Cd(H$_2$PO$_3$)$_2$·H$_2$O (P$\bar{1}$) | r2SCAN+rVV10 | shear modulus: 17 GPa | modulus of elasticity: 44 GPa
Pd5Zn2P (Pbam) | DFT-r2SCAN | shear modulus: 42 GPa | modulus of elasticity: 116 GPa